When CsMo₃S₃ (101̄0) [P6₃/m] (thickness t = 8.0 Å) is calculated with r2SCAN+rVV10, the work function φ is 2.7 eV. When Cu₄Zn₃Al₂ (101̄0) [P3̄m1] (thickness t = 3.6 Å) is calculated with DFT (r2SCAN), the work function φ is 4.0 eV. We ran DFT-LDA on Hf₂ZnN (112̄0) [R3̄m] (thickness t = 6.4 Å) and found that its work function φ is 3.0 eV. When Co₂AgSn₄ (101̄1) [R3̄m] (thickness t = 3.6 Å) is calculated with r2SCAN+rVV10, the work function φ is 4.4 eV. When ScZn₂ (112̄0) [P6/mmm] (thickness t = 8.6 Å) is calculated with DFT (r2SCAN), the work function φ is 4.3 eV. When ZrCoGe (010) [Pnma] (thickness t = 9.7 Å) is calculated with DFT (PBEsol), the work function φ is 4.3 eV. When a (101) film of Hf3Zn2In (about 12 Å thick ({301} on the underlying tetragonal axes)) is calculated with DFT (PBEsol), the work function φ is 4.1 eV. When VMo₂ (001) [I4/mmm] (thickness t = 13.8 Å) is calculated with HISS, the work function φ is 3.9 eV.